Calculated properties

## BaCd3O4 [Cmmm, no. 65], lattice fixed to that of BaSr3O4
r2SCAN+rVV10 results
D(E) averaged from about 0.2 eV below to about 0.2 eV above EF: 0.200 states/eV per atom

## ordered Hf0.2Zr0.8N [I4/mmm, no. 139], (110) plane strained biaxially by +2.25%
DFT-r2SCAN results
D(E) averaged from about 0.2 eV below to about 0.2 eV above EF: 0.325 states/eV per atom
strain energy: 21.41 meV atom⁻¹
half-trace of the in-plane stress tensor (compression negative): 12.36 GPa

## Cr3C2 [Cmcm, no. 63], under uniaxial strain of +2.4% in the [010] direction, other dimensions fixed
TPSS results
D(E) averaged from about 0.2 eV below to about 0.2 eV above EF: 0.739 states/eV per atom

## AmOBr, sheet, +1.5% biaxial strain in its plane
DFT-PBEsol results
remark: doubtful
D(E) averaged from about 0.2 eV below to about 0.2 eV above EF: 1.667 states/eV per atom
spin polarization near the Fermi level: 100 %